Simulation summary

SrLa2InN (space group P2/m, #10), Ga_In center, 1 in every 6 substituted
functional: hybrid DFT (HSE06)
substitution energy E_sub: 0.43 eV

Al3BP3As (space group Pmm2, #25), Sb_As center, 1 in every 4 substituted
functional: hybrid DFT (HSE06)
remark: doubtful: it includes the strain energy of another functional's geometry
substitution energy E_sub: 1.45 eV

Cs3KAu4 (space group Im-3m, #229)
functional: DFT (r2SCAN)
volumetric mass density: 6.819 g/cm^3
nearest-neighbor distance averaged over all atoms: 3.646 angstrom
unit-cell edge length a: 8.420 angstrom
mean separation ⟨d⟩ between cesium and its 8 closest neighbors: 3.646 angstrom
mean separation ⟨d⟩ between potassium and its 8 closest neighbors: 3.646 angstrom

GaAlS3 (space group P1, #1), neutral V_Al center (4-fold site), 30 atoms/cell
functional: DFT (r2SCAN)
avg. 1NN radial relaxation around the defect (+ outward, − inward): -0.043 angstrom
largest atomic shift in the host crystal: 0.704 angstrom

Fr2KAlCl6 (space group Fm-3m, #225)
functional: DFT (r2SCAN)
m_e*: 0.41 m0

BaYPt2P2 (space group P-3m1, #164), (11-20) surface plane, film thickness 4.1 Å
functional: v2-sregTM
work function φ: 3.39 eV

Ir3Zn (space group P-6m2, #187), (11-20) surface plane, film thickness 4.1 Å
functional: DFT (LDA)
calculated bandgap: 0.00 eV

Pd4Ni2Si5Ge3 (space group Cm, #8)
functional: DFT (r2SCAN)
E_form: -0.24 eV/atom

ZrTiSn (space group I4/mmm, #139)
functional: hybrid DFT (HSE06)
calculated bandgap: 0.00 eV

La6Bi2AsTe3 (space group P-1), neutral La vacancy (next to 1 As, 2 Bi and 3 Te), 36-atom cell, from the pure elements
functional: DFT (PBEsol)
energy of formation: 2.97 eV

BaGe7P12 (space group R-3, #148)
functional: HISS
bulk modulus B_0: 55 GPa

WMoGe2Si2 (space group Amm2, #38)
functional: DFT (PBEsol)
atomic volume: 14.1 Å^3/atom

NbMo6 (space group R-3), (10-10) surface, 10.2 Å film
functional: DFT (PBEsol)
work function φ: 4.36 eV

Pd3Se2 (space group R32, #155), neutral V_Se center, 45 atoms/cell
functional: hybrid DFT (HSE06)
electronic density of states near the Fermi level (within about 0.4 eV): 0.353 states/eV per atom

Zr4RhGe (space group I422), (100) surface, 6.5 Å film
functional: r²SCAN+SOC
electronic density of states near the Fermi level (within about 0.2 eV): 1.023 states/eV per atom

HfPdAu2 (space group Pmmn, #59), (001) surface plane, film thickness 5.0 Å
functional: DFT (r2SCAN)
γ_surf: 1.30 J m⁻²

chalcopyrite CdSnP2 (space group I-42d), As substituting for Sn, 1 in 8
functional: MACE-MPA-0 (machine-learned potential)
substitution energy E_sub: 0.79 eV

Cd2Hg8S5Se5 (space group Cm)
functional: DFT (PBEsol)
calculated E_LUMO − E_HOMO: 0.000 eV

MgSn2As2, (11-20) slab, thickness: approx. 8 Å, indexing: ordered cell, substitution: Pb for outermost Sn
functional: hybrid DFT (HSE06)
IP: 4.66 eV

RbK5P2 (space group P3m1), (11-20) surface, 8.5 Å film
functional: hybrid DFT (HSE06)
calculated bandgap: 0.25 eV

Cs2AgInCl6 (space group I4/mmm), S substituting for Cl, 1 in 18
functional: DFT (r2SCAN)
substitution energy E_sub: 2.90 eV

Rb2Sb2Al2O7 (space group P-3m1, #164), H_O center (5-fold site), 1 in every 14 substituted
functional: Hartree-Fock
total spin moment per cell: 1 Bohr magnetons
max. atomic spin moment m_s: 0.615 Bohr magnetons

AgCu4In (space group F-43m, #216), neutral Cu_Ag center, relative to the pure elements, supercell of 24 atoms
functional: DFT (LDA)
remark: doubtful: it includes the strain energy of another functional's geometry
energy of formation: 0.53 eV

orthorhombic MnAl6, Au_Al center (site 1 of 3), 1 in every 24 substituted
functional: DFT (PBEsol)
substitution energy E_sub: -0.20 eV